Compound; Space group; Case; Functional; Density of states within about 0.4 eV of the Fermi level [states/eV per atom]
Sc3Cu7Zn2; C2/m; -; DFT-r2SCAN; 0.612
Co2AlSi2; P-3m1; Ga_Co, 1/12 substitution; TM; 0.247